Computed values

TaTi₂Mo₅ (#131) / HISS / density of states N(E) averaged over approximately EF ± 0.4 eV 0.901 states/eV per atom